breaking of the Si-O bond in Si(OCH3)2(CH2CH2CH3)-OCH3 with OH⁻ as the aqueous etching species, associative pathway, 3 additional explicit waters, etchant concentration 1 mol/L
functional: LC-ωPBE-D3(BJ)/SMD//B3LYP-D4
remark: this method missed its lab check
Gibbs free energy of activation ΔG‡ at 25 °C for the greatest climb from the reactants or any previously reached minimum: 88.2 kJ/mol
log10 of the Eyring rate constant per bond (s⁻¹) at 25 °C and 1 M etchant: -2.7

two-HF pathway for Si–N cleavage of the silicon nitride model cluster Si(NH2)3-N(SiH3)2 in water, with 3 extra water molecules treated explicitly, 1 mol L⁻¹ preassembled etchant, via an associative pathway
functional: r2SCAN-D4/SMD//B3LYP-D4
remark: this method missed its lab check; probably overstates the barrier, as another protonated group would leave first; another path, with a much lower barrier, may be taken instead; ωB97M-V's Si-N barriers are far below those from measured etch rates
Gibbs free energy of activation ΔG‡ at 25 °C for the greatest climb from the reactants or any previously reached minimum: 71.1 kJ/mol
log10 k (Eyring, per bond, k in s⁻¹, 25 °C, 1 M preassociated etchant): 0.3

the aqueous cleavage of the Si-O bond of Si(OH)3-OSiF3 (a cluster model of SiO2) by water, 3 further explicit waters, in pure water, associative path
functional: r2SCAN-D4/SMD//B3LYP-D4
remark: this method missed its lab check
Gibbs free energy of activation ΔG‡ at 25 °C for the greatest climb from the reactants or any previously reached minimum: 64.8 kJ/mol
log₁₀(k_TST/s⁻¹) per bond (pure H₂O, 25 °C): 1.4

the aqueous cleavage of the Si-Br bond of SiH3-Br by HF, 3 further explicit waters, etchant at 1 mol/L, associative path
functional: DLPNO-CCSD(T)/CBS//B3LYP-D4 plus ωB97M-V/SMD solvation
remark: this method missed its lab check
Gibbs free energy of activation ΔG‡ at 25 °C for the greatest climb from the reactants or any previously reached minimum: 32.7 kJ/mol
log10 of the Eyring rate constant per bond (s⁻¹) at 25 °C and 1 M etchant: 7.1